Relaxed structures from a DFT study of these cases:
- a Ga dangling bond (backed by three N) with added SH near the interface of HfO2 on GaN(0001)
- a Ga dangling bond (backed by three N) near the interface of HfO2 on GaN(0001)

They can include metastable forms and reference structures, such as a clean host or a free molecule. Learned potentials proposed many of the starting structures, and made any amorphous part.

A periodic cell (Ga75H4Hf36N75O73S), relaxed in r2SCAN:
264
Lattice="11.4785 0 0 -0.4415 11.47 0 0.3635 -0.1144 23.3649" pbc="T T T"
N 6.72 0.415 0.088
N 8.947 2.595 0.07
N 5.78 3.364 0.072
N 2.566 3.967 0.108
N 10.978 4.72 0.139
N 4.891 6.37 0.112
N 1.834 7.02 0.122
N 10.25 7.868 0.101
N 0.996 10.248 0.108
N 0.567 1.579 0.179
N 6.997 8.629 0.203
N 4.164 9.339 0.212
N 8.01 5.631 0.266
N 9.328 10.92 0.325
N 3.669 0.97 0.362
Ga 4.37 4.558 0.712
Ga 0.559 8.424 0.693
Ga 8.814 9.071 0.715
Ga 8.485 0.84 0.78
Ga 10.732 2.906 0.805
Ga 7.548 3.782 0.772
Ga 1.263 5.26 0.786
Ga 9.837 6.103 0.82
Ga 5.84 10.073 0.836
Ga 2.797 10.588 0.757
Ga 5.391 1.617 0.871
Ga 2.246 2.194 0.886
Ga 6.63 6.853 0.936
Ga 3.548 7.596 0.878
Ga -0.338 11.376 0.985
N 8.472 0.76 2.748
N 7.577 3.812 2.745
N 4.446 4.569 2.711
N 0.517 8.388 2.699
N 8.884 9.132 2.718
N 5.38 1.538 2.801
N 2.271 2.253 2.823
N 10.68 3 2.777
N 1.36 5.314 2.752
N 9.78 6.098 2.774
N 6.666 6.852 2.841
N 3.579 7.615 2.807
N 5.828 9.972 2.792
N 2.732 10.663 2.752
N -0.373 11.41 2.881
Ga 6.714 0.27 3.419
Ga 3.61 0.974 3.4
Ga 8.905 2.534 3.399
Ga 5.799 3.333 3.387
Ga 2.698 4.055 3.393
Ga 11.088 4.798 3.4
Ga 8.022 5.585 3.418
Ga 4.888 6.329 3.417
Ga 1.799 7.1 3.39
Ga 10.228 7.892 3.372
Ga 7.133 8.662 3.402
Ga 4.059 9.413 3.393
Ga 0.986 10.134 3.416
Ga 9.31 10.908 3.404
Ga 0.507 1.746 3.452
N 5.809 3.311 5.343
N 10.222 7.884 5.346
N 6.706 0.24 5.362
N 3.606 0.988 5.351
N 0.504 1.762 5.392
N 8.905 2.53 5.364
N 2.711 4.063 5.354
N 11.098 4.816 5.364
N 8.016 5.592 5.369
N 4.913 6.352 5.365
N 1.819 7.109 5.355
N 7.136 8.647 5.361
N 4.05 9.402 5.353
N 0.96 10.157 5.37
N 9.329 10.926 5.361
Ga 8.466 0.742 5.998
Ga 5.375 1.513 5.961
Ga 2.282 2.269 5.974
Ga 10.666 3.042 6.021
Ga 7.578 3.806 5.986
Ga 4.478 4.572 5.984
Ga 1.382 5.33 5.999
Ga 9.785 6.101 5.995
Ga 6.681 6.867 5.993
Ga 3.587 7.627 5.991
Ga 0.502 8.38 6.004
Ga 8.897 9.148 6.009
Ga 5.811 9.921 5.986
Ga 2.728 10.674 5.988
Ga 11.103 11.437 5.981
N 11.55 -0.011 7.934
N 5.387 1.498 7.901
N 2.286 2.273 7.92
N 7.587 3.805 7.938
N 4.493 4.575 7.929
N 5.804 9.916 7.937
N 2.723 10.679 7.937
N 8.469 0.735 7.951
N 10.679 3.05 7.994
N 1.386 5.334 7.968
N 9.78 6.098 7.96
N 6.677 6.873 7.955
N 3.586 7.628 7.956
N 0.498 8.384 7.963
N 8.9 9.157 7.974
Ga 3.623 1.003 8.533
Ga 5.811 3.277 8.527
Ga 2.733 4.05 8.543
Ga 6.694 0.22 8.571
Ga 0.54 1.756 8.587
Ga 8.899 2.517 8.569
Ga 11.101 4.847 8.631
Ga 8.005 5.599 8.576
Ga 4.909 6.356 8.592
Ga 1.827 7.12 8.6
Ga 10.212 7.872 8.615
Ga 7.121 8.66 8.602
Ga 4.047 9.412 8.589
Ga 0.948 10.185 8.555
Ga 9.363 10.947 8.598
N 6.705 0.206 10.514
N 3.646 1.012 10.457
N 8.902 2.505 10.536
N 5.818 3.258 10.453
N 2.77 4.042 10.48
N 7.977 5.598 10.526
N 4.036 9.42 10.547
N 0.941 10.201 10.491
N 0.572 1.772 10.562
N 11.111 4.863 10.643
N 4.884 6.361 10.565
N 1.805 7.119 10.582
N 10.205 7.866 10.579
N 7.115 8.677 10.559
N 9.39 10.967 10.565
Ga 7.55 3.793 11.047
Ga 8.444 0.701 11.14
Ga 2.377 2.273 11.132
Ga 10.682 3.036 11.075
Ga 4.532 4.53 11.122
Ga 1.474 5.282 11.137
Ga 0.483 8.451 11.117
Ga 2.713 10.723 11.087
Ga 11.596 -0.01 11.245
Ga 5.4 1.495 11.155
Ga 6.666 6.897 11.152
Ga 3.567 7.662 11.192
Ga 8.896 9.181 11.16
Ga 9.702 6.109 11.301
Ga 5.777 9.947 11.26
O 10.616 2.821 12.928
O 7.508 3.695 12.911
O 4.816 4.235 12.945
O 2.066 5.27 12.947
O 2.502 11.034 12.867
O 8.292 0.707 13.039
O 5.369 1.269 12.954
O 2.504 2.405 13.021
O 6.43 6.944 13.006
O 0.662 8.636 12.982
O 0.326 0.085 13.118
O 9.238 6.162 13.075
O 3.376 7.871 13.075
O 5.664 9.906 13.113
H 8.104 8.265 13.419
S 8.934 9.326 13.4
Hf 8.822 2.509 13.902
Hf 1.528 7.046 13.898
Hf 0.704 1.927 13.989
Hf 6.465 5.111 14.101
Hf 3.949 0.805 14.183
Hf 5.087 8.038 14.215
Hf 3.357 4.34 14.337
Hf 1.237 10.196 14.35
Hf 6.953 11.05 14.544
O 4.712 6.038 14.612
O 11.431 5.99 14.68
Hf 9.429 6.21 15.029
O 1.902 0.801 15.149
O 8.926 4.139 15.063
O 6.648 9.037 15.114
O 1.496 3.406 15.205
O 3.11 10.421 15.156
O 10.467 1.847 15.365
O 3.997 2.524 15.446
O 2.419 5.915 15.423
O 7.771 1.73 15.504
O 1.423 8.286 15.482
O 5.613 0.351 15.55
O 7.428 6.348 15.583
O 6.04 4.095 15.774
O 11.315 10.183 15.803
O 8.492 10.75 15.963
O 4.242 8.356 16.162
Hf 0.692 4.944 16.321
O 9.671 7.943 16.295
Hf 10.691 0.186 16.694
Hf 6.03 2.201 16.695
Hf 7.787 8.855 16.72
Hf 9.361 3.146 16.905
O 9.988 5.266 16.851
Hf 4.213 10.373 16.869
Hf 2.528 2.209 17.033
Hf 2.95 7.099 17.042
Hf -0.021 8.602 17.188
O 4.645 5.842 17.316
O 6.211 10.13 17.26
O 2.425 4.359 17.362
Hf 6.672 5.458 17.429
O 0.846 1.208 17.549
O 0.715 6.59 17.514
O 7.536 3.449 17.594
O 11.383 3.606 17.609
O 3.558 0.514 17.683
O 6.876 7.488 17.947
O 2.037 8.891 17.887
O 9.798 1.456 18.053
O 4.428 2.822 18.091
O 10.632 10.218 18.208
O 6.128 0.936 18.37
O 8.204 9.562 18.707
Hf 3.829 4.704 18.803
O 8.431 5.801 18.81
Hf 10.406 5.633 18.858
O 4.385 9.917 18.903
O 3.065 6.707 19.098
O 10.441 7.662 19.136
Hf 11.534 2.269 19.193
Hf 6.38 10.576 19.225
O 2.142 2.732 19.32
O 5.868 4.847 19.256
Hf 4.331 1.128 19.614
O 10.079 3.733 19.638
Hf 7.922 7.575 19.737
Hf 2.833 8.954 19.731
Hf 9.643 10.482 19.97
O 11.393 0.577 20.318
O 2.314 10.745 20.355
O 8.363 0.181 20.458
O 6.434 8.91 20.453
O 5.537 2.512 20.693
O 1.335 5.125 20.727
O 5.708 0.074 20.783
O 1.341 7.911 20.851
O 3.89 4.702 20.959
O 9.034 8.747 21.027
O 10.045 5.91 21.073
O 3.99 7.939 21.128
Hf 6.148 4.411 21.166
O 6.891 6.453 21.185
O 2.952 1.496 21.339
O 11.676 2.855 21.294
O 7.931 3.431 21.268
Hf 10.837 7.837 21.306
O 11.159 9.876 21.26
Hf 2.142 3.35 21.43
Hf 2.627 6.441 21.396
Hf 7.091 1.361 21.516
Hf 1.424 -0.031 21.628
Hf 9.991 3.934 21.666
Hf 5.767 8.017 22.068
H 8.272 5.753 22.639
H 3.989 0.96 22.708
H 9.797 10.807 22.679

A periodic cell (Ga75H4Hf36N75O73S, charge +2), relaxed in r2SCAN:
264
Lattice="11.4785 0 0 -0.4415 11.47 0 0.3635 -0.1144 23.3649" pbc="T T T"
N 6.717 0.417 0.092
N 8.945 2.592 0.09
N 5.777 3.366 0.087
N 2.564 3.966 0.11
N 4.886 6.367 0.118
N 1.829 7.019 0.114
N 10.245 7.864 0.106
N 0.997 10.25 0.116
N 0.557 1.57 0.196
N 10.975 4.717 0.158
N 6.985 8.625 0.204
N 4.16 9.338 0.226
N 8.006 5.63 0.273
N 9.318 10.912 0.326
N 3.664 0.968 0.362
Ga 4.362 4.56 0.71
Ga 0.55 8.421 0.69
Ga 8.807 9.065 0.713
Ga 8.481 0.841 0.786
Ga 10.721 2.91 0.825
Ga 7.544 3.782 0.779
Ga 1.259 5.263 0.781
Ga 9.83 6.106 0.826
Ga 5.843 10.085 0.822
Ga 2.787 10.594 0.775
Ga 5.386 1.622 0.87
Ga 2.242 2.201 0.879
Ga 6.62 6.851 0.937
Ga 3.536 7.588 0.865
Ga -0.355 11.359 0.983
N 4.439 4.566 2.712
N 0.512 8.386 2.7
N 8.878 9.129 2.718
N 8.467 0.756 2.753
N 5.375 1.536 2.802
N 2.265 2.25 2.818
N 10.677 2.996 2.791
N 7.574 3.809 2.753
N 1.356 5.313 2.75
N 9.775 6.095 2.78
N 6.662 6.849 2.843
N 3.573 7.614 2.798
N 5.823 9.971 2.781
N 2.729 10.662 2.761
N -0.38 11.405 2.878
Ga 6.71 0.266 3.423
Ga 3.609 0.972 3.405
Ga 8.9 2.529 3.41
Ga 5.796 3.33 3.391
Ga 2.694 4.051 3.395
Ga 11.087 4.796 3.408
Ga 8.019 5.58 3.425
Ga 4.885 6.324 3.416
Ga 1.797 7.096 3.393
Ga 10.224 7.887 3.377
Ga 7.129 8.655 3.402
Ga 4.06 9.405 3.394
Ga 0.984 10.127 3.421
Ga 9.304 10.902 3.412
Ga 0.506 1.738 3.459
N 5.802 3.309 5.343
N 10.215 7.882 5.348
N 4.045 9.399 5.35
N 6.699 0.236 5.363
N 3.6 0.988 5.351
N 0.498 1.757 5.395
N 8.899 2.526 5.369
N 2.703 4.061 5.353
N 11.092 4.814 5.368
N 8.01 5.59 5.373
N 4.905 6.351 5.36
N 1.813 7.108 5.355
N 7.129 8.645 5.358
N 0.953 10.155 5.371
N 9.323 10.922 5.364
Ga 8.459 0.74 6.008
Ga 5.369 1.514 5.966
Ga 2.274 2.269 5.983
Ga 10.659 3.041 6.03
Ga 7.571 3.804 5.993
Ga 4.469 4.572 5.988
Ga 1.374 5.329 6.008
Ga 9.777 6.1 6.004
Ga 6.671 6.867 5.998
Ga 3.578 7.626 5.997
Ga 0.492 8.377 6.012
Ga 8.889 9.146 6.017
Ga 5.804 9.921 5.994
Ga 2.721 10.674 5.992
Ga 11.094 11.434 5.994
N 11.543 -0.018 7.942
N 5.383 1.492 7.901
N 2.283 2.268 7.923
N 7.583 3.797 7.939
N 4.488 4.571 7.927
N 5.801 9.91 7.939
N 2.719 10.674 7.934
N 8.467 0.726 7.956
N 10.675 3.044 7.996
N 1.383 5.33 7.969
N 9.776 6.093 7.963
N 6.67 6.869 7.953
N 3.58 7.623 7.955
N 0.493 8.379 7.965
N 8.895 9.151 7.976
Ga 3.621 0.997 8.54
Ga 5.806 3.272 8.532
Ga 6.692 0.215 8.578
Ga 0.537 1.75 8.596
Ga 8.896 2.509 8.578
Ga 2.731 4.045 8.552
Ga 11.099 4.841 8.639
Ga 8 5.592 8.579
Ga 4.905 6.35 8.6
Ga 1.824 7.114 8.61
Ga 10.208 7.866 8.625
Ga 7.118 8.651 8.612
Ga 4.044 9.404 8.595
Ga 0.946 10.178 8.562
Ga 9.358 10.935 8.616
N 6.703 0.201 10.514
N 3.644 1.007 10.459
N 8.9 2.494 10.538
N 5.811 3.253 10.452
N 2.766 4.037 10.484
N 7.971 5.59 10.52
N 4.032 9.415 10.546
N 0.939 10.195 10.492
N 0.57 1.766 10.563
N 11.109 4.856 10.642
N 4.878 6.356 10.563
N 1.801 7.115 10.585
N 10.201 7.859 10.585
N 7.11 8.668 10.566
N 9.383 10.946 10.583
Ga 7.544 3.786 11.047
Ga 2.374 2.269 11.139
Ga 10.678 3.031 11.081
Ga 4.526 4.527 11.133
Ga 1.471 5.277 11.148
Ga 0.479 8.448 11.126
Ga 2.71 10.72 11.093
Ga 11.594 -0.012 11.246
Ga 8.44 0.692 11.154
Ga 5.398 1.492 11.159
Ga 6.661 6.886 11.163
Ga 3.564 7.657 11.2
Ga 8.881 9.157 11.19
Ga 9.695 6.096 11.299
Ga 5.771 9.945 11.261
O 10.616 2.814 12.928
O 7.496 3.676 12.903
O 4.817 4.232 12.95
O 2.498 11.04 12.867
O 8.3 0.687 13.049
O 5.381 1.263 12.955
O 2.503 2.398 13.022
O 2.068 5.273 12.95
O 6.412 6.921 13.003
O 0.644 8.641 12.99
O 0.314 0.074 13.124
O 9.216 6.135 13.06
O 3.373 7.876 13.078
O 5.676 9.909 13.106
S 8.92 9.254 13.44
H 9.924 10.159 13.469
Hf 8.819 2.508 13.901
Hf 1.526 7.048 13.899
Hf 0.705 1.933 13.998
Hf 6.481 5.102 14.101
Hf 3.951 0.814 14.183
Hf 5.095 8.021 14.215
Hf 3.363 4.349 14.348
Hf 1.262 10.195 14.364
O 4.711 6.027 14.622
Hf 6.926 11.057 14.557
O 11.421 6.006 14.673
O 8.894 4.153 15.046
Hf 9.416 6.241 15.011
O 6.623 9.048 15.114
O 3.129 10.426 15.149
O 1.908 0.8 15.15
O 1.486 3.41 15.206
O 10.464 1.856 15.365
O 3.996 2.53 15.443
O 2.41 5.925 15.426
O 7.772 1.734 15.508
O 1.427 8.298 15.484
O 5.612 0.362 15.555
O 7.419 6.37 15.584
O 6.038 4.1 15.781
O 11.305 10.19 15.785
O 8.496 10.744 15.937
O 4.239 8.352 16.166
Hf 0.682 4.954 16.314
O 9.677 7.951 16.305
Hf 10.684 0.191 16.696
Hf 6.034 2.207 16.701
Hf 7.784 8.845 16.701
O 9.974 5.277 16.827
Hf 9.352 3.155 16.886
Hf 4.22 10.366 16.867
Hf 2.535 2.206 17.024
Hf 2.948 7.102 17.047
Hf -0.019 8.609 17.175
O 4.642 5.851 17.324
O 6.221 10.138 17.253
O 2.422 4.355 17.353
Hf 6.675 5.462 17.422
O 0.837 1.234 17.538
O 0.709 6.596 17.516
O 7.537 3.447 17.595
O 11.359 3.647 17.634
O 3.555 0.507 17.68
O 6.883 7.489 17.947
O 2.046 8.893 17.886
O 9.795 1.466 18.047
O 4.421 2.811 18.093
O 10.646 10.221 18.204
O 6.13 0.937 18.381
O 8.218 9.557 18.694
Hf 3.832 4.694 18.788
Hf 10.402 5.614 18.845
O 8.428 5.783 18.806
O 4.391 9.932 18.907
O 3.06 6.704 19.116
O 10.41 7.646 19.148
Hf 11.526 2.273 19.188
O 5.87 4.832 19.246
Hf 6.395 10.573 19.216
O 2.129 2.751 19.328
Hf 4.337 1.097 19.608
O 10.081 3.728 19.664
Hf 7.949 7.571 19.72
Hf 2.835 8.969 19.727
Hf 9.648 10.477 19.964
O 11.397 0.575 20.308
O 2.314 10.764 20.338
O 6.448 8.904 20.439
O 8.372 0.176 20.452
O 5.536 2.5 20.7
O 1.295 5.134 20.746
O 5.717 0.059 20.789
O 1.336 7.928 20.839
O 3.877 4.704 20.947
O 9.034 8.753 21.035
Hf 6.152 4.397 21.144
O 10.026 5.907 21.088
O 3.985 7.964 21.146
O 6.89 6.448 21.18
O 11.683 2.837 21.321
O 7.932 3.421 21.282
Hf 10.833 7.831 21.293
O 11.16 9.877 21.267
O 2.949 1.495 21.35
Hf 2.147 3.353 21.399
Hf 2.616 6.443 21.353
Hf 7.096 1.351 21.501
Hf 1.419 -0.023 21.607
Hf 9.992 3.937 21.67
Hf 5.781 8 22.032
H 8.273 5.746 22.644
H 3.983 0.95 22.706
H 9.787 10.797 22.678

A periodic cell (Ga75H4Hf36N75O73S, charge +1, net moment 1 μB), relaxed in r2SCAN:
264
Lattice="11.4785 0 0 -0.4415 11.47 0 0.3635 -0.1144 23.3649" pbc="T T T"
N 6.72 0.417 0.088
N 8.94 2.589 0.074
N 5.779 3.36 0.066
N 2.56 3.966 0.102
N 10.964 4.713 0.142
N 4.892 6.359 0.096
N 1.811 7.011 0.099
N 10.241 7.861 0.099
N 0.974 10.247 0.118
N 0.553 1.568 0.184
N 6.972 8.617 0.174
N 7.999 5.629 0.269
N 9.308 10.913 0.317
N 3.652 0.979 0.364
N 4.093 9.359 0.357
Ga 4.364 4.542 0.706
Ga 0.546 8.417 0.696
Ga 8.813 9.062 0.704
Ga 8.487 0.845 0.791
Ga 10.723 2.901 0.813
Ga 7.544 3.778 0.777
Ga 1.248 5.253 0.771
Ga 9.827 6.097 0.823
Ga 5.887 10.102 0.788
Ga 2.703 10.655 0.841
Ga 5.378 1.621 0.864
Ga 2.225 2.208 0.889
Ga 3.511 7.519 0.852
Ga 6.619 6.835 0.952
Ga -0.366 11.372 0.991
N 8.454 0.755 2.749
N 7.565 3.809 2.745
N 4.434 4.568 2.703
N 1.348 5.315 2.741
N 0.501 8.389 2.698
N 8.862 9.128 2.704
N 5.795 9.964 2.742
N 5.363 1.538 2.793
N 2.253 2.255 2.823
N 10.666 2.996 2.78
N 9.767 6.095 2.773
N 6.652 6.848 2.843
N 3.566 7.616 2.78
N 2.706 10.673 2.791
N -0.394 11.407 2.884
Ga 6.693 0.27 3.409
Ga 3.596 0.994 3.418
Ga 8.893 2.531 3.406
Ga 5.787 3.333 3.388
Ga 2.683 4.058 3.393
Ga 11.078 4.796 3.401
Ga 8.014 5.579 3.424
Ga 4.873 6.324 3.418
Ga 1.78 7.097 3.388
Ga 10.21 7.888 3.373
Ga 7.115 8.658 3.396
Ga 4.036 9.408 3.4
Ga 0.952 10.13 3.438
Ga 9.291 10.903 3.41
Ga 0.492 1.743 3.459
N 6.691 0.231 5.348
N 5.797 3.308 5.339
N 1.808 7.109 5.348
N 10.209 7.883 5.343
N 7.12 8.649 5.348
N 4.038 9.399 5.348
N 3.595 0.99 5.358
N 0.493 1.759 5.395
N 8.893 2.526 5.364
N 2.699 4.063 5.351
N 11.087 4.815 5.363
N 8.005 5.591 5.369
N 4.898 6.351 5.359
N 0.945 10.155 5.381
N 9.316 10.921 5.36
Ga 8.453 0.737 5.998
Ga 5.366 1.511 5.963
Ga 2.268 2.271 5.982
Ga 10.655 3.041 6.024
Ga 7.567 3.803 5.988
Ga 4.467 4.569 5.986
Ga 1.372 5.329 6.001
Ga 9.774 6.1 5.998
Ga 6.668 6.866 5.991
Ga 3.573 7.623 5.996
Ga 0.488 8.376 6.01
Ga 8.884 9.145 6.011
Ga 5.798 9.918 5.991
Ga 2.716 10.674 5.992
Ga 11.087 11.437 5.991
N 11.539 -0.014 7.941
N 8.462 0.729 7.95
N 5.381 1.495 7.899
N 2.28 2.272 7.924
N 7.579 3.801 7.936
N 4.486 4.573 7.927
N 6.668 6.873 7.949
N 5.797 9.912 7.936
N 2.716 10.678 7.937
N 10.672 3.048 7.992
N 1.38 5.334 7.966
N 9.773 6.097 7.96
N 3.577 7.626 7.955
N 0.489 8.382 7.966
N 8.89 9.152 7.972
Ga 3.618 1.003 8.536
Ga 5.803 3.274 8.528
Ga 2.727 4.051 8.547
Ga 6.687 0.219 8.571
Ga 0.533 1.755 8.589
Ga 8.893 2.514 8.567
Ga 11.096 4.846 8.63
Ga 7.996 5.597 8.57
Ga 4.902 6.354 8.592
Ga 1.819 7.118 8.605
Ga 10.203 7.87 8.62
Ga 7.114 8.655 8.605
Ga 4.038 9.41 8.59
Ga 0.941 10.183 8.557
Ga 9.353 10.938 8.606
N 6.703 0.205 10.511
N 3.647 1.013 10.46
N 8.902 2.501 10.533
N 5.812 3.255 10.453
N 2.766 4.044 10.484
N 7.972 5.595 10.517
N 4.03 9.419 10.545
N 0.94 10.201 10.493
N 0.57 1.771 10.562
N 11.111 4.86 10.639
N 4.88 6.359 10.562
N 1.801 7.12 10.588
N 10.2 7.865 10.586
N 7.11 8.671 10.563
N 9.384 10.949 10.577
Ga 7.547 3.79 11.038
Ga 8.444 0.696 11.133
Ga 2.376 2.274 11.132
Ga 10.681 3.036 11.074
Ga 4.53 4.529 11.124
Ga 1.471 5.283 11.144
Ga 0.479 8.452 11.12
Ga 2.712 10.725 11.087
Ga 11.594 -0.007 11.237
Ga 5.402 1.493 11.159
Ga 6.663 6.89 11.153
Ga 3.567 7.66 11.189
Ga 8.881 9.161 11.185
Ga 5.773 9.945 11.248
Ga 9.699 6.1 11.289
O 10.625 2.822 12.929
O 7.5 3.686 12.901
O 4.819 4.237 12.948
O 2.507 11.05 12.867
O 8.307 0.706 13.03
O 5.392 1.26 12.962
O 2.506 2.413 13.023
O 2.069 5.282 12.956
O 6.415 6.926 13.001
O 0.654 8.652 12.989
O 0.323 0.089 13.122
O 9.231 6.123 13.056
O 3.38 7.878 13.076
O 5.674 9.91 13.099
S 8.898 9.28 13.441
H 9.913 10.168 13.473
Hf 8.822 2.516 13.89
Hf 1.542 7.064 13.898
Hf 0.717 1.943 13.992
Hf 6.483 5.108 14.096
Hf 3.961 0.815 14.188
Hf 5.101 8.024 14.207
Hf 3.369 4.359 14.342
Hf 1.263 10.209 14.352
Hf 6.934 11.057 14.512
O 4.72 6.029 14.628
O 11.438 6.018 14.676
O 8.913 4.154 15.049
Hf 9.428 6.242 14.996
O 1.916 0.808 15.147
O 6.613 9.058 15.115
O 3.13 10.424 15.15
O 1.499 3.417 15.224
O 10.47 1.864 15.37
O 4.007 2.534 15.447
O 2.424 5.946 15.43
O 7.764 1.732 15.481
O 1.419 8.313 15.489
O 5.62 0.346 15.566
O 7.435 6.366 15.574
O 6.053 4.101 15.785
O 11.306 10.205 15.777
O 8.489 10.758 15.947
O 4.239 8.345 16.172
Hf 0.702 4.976 16.314
O 9.699 7.958 16.303
Hf 10.687 0.2 16.692
Hf 6.053 2.199 16.695
Hf 7.8 8.859 16.678
O 10.006 5.286 16.82
Hf 9.381 3.168 16.882
Hf 4.22 10.36 16.866
Hf 2.543 2.221 17.033
Hf 2.976 7.091 17.078
Hf 0 8.619 17.156
O 4.666 5.855 17.347
O 6.21 10.092 17.283
O 2.448 4.399 17.363
Hf 6.698 5.451 17.418
O 0.847 1.238 17.537
O 0.736 6.608 17.544
O 7.56 3.436 17.584
O 11.387 3.661 17.639
O 3.557 0.51 17.671
O 6.93 7.477 17.923
O 2.09 8.894 17.904
O 9.808 1.474 18.045
O 4.43 2.801 18.097
O 10.677 10.225 18.201
O 6.155 0.93 18.379
O 8.248 9.558 18.68
Hf 3.864 4.667 18.8
Hf 10.43 5.604 18.846
O 8.453 5.759 18.791
O 4.38 10.024 18.942
O 10.373 7.642 19.15
Hf 11.538 2.279 19.188
O 5.897 4.804 19.244
O 3.152 6.752 19.181
Hf 6.423 10.566 19.222
O 2.127 2.777 19.313
Hf 4.354 1.026 19.608
O 10.088 3.727 19.655
Hf 8.023 7.569 19.665
Hf 2.86 8.987 19.759
Hf 9.675 10.473 19.96
O 11.398 0.584 20.317
O 6.462 8.852 20.385
O 2.312 10.774 20.357
O 8.395 0.162 20.451
O 5.552 2.464 20.696
O 1.33 5.152 20.749
O 5.753 0.031 20.812
O 1.349 7.925 20.826
O 3.904 4.696 20.951
O 9.045 8.755 21.041
Hf 6.166 4.341 21.145
O 10.05 5.904 21.079
O 6.943 6.41 21.148
O 2.958 1.501 21.33
O 0.217 2.854 21.302
O 7.949 3.398 21.264
Hf 2.651 6.452 21.349
Hf 10.847 7.831 21.306
O 3.996 8.078 21.299
O 11.181 9.876 21.259
Hf 2.159 3.357 21.407
Hf 7.126 1.339 21.509
Hf 1.41 -0.002 21.631
Hf 10.008 3.931 21.674
Hf 5.894 7.9 21.991
H 8.271 5.741 22.64
H 3.959 0.957 22.709
H 9.775 10.808 22.671
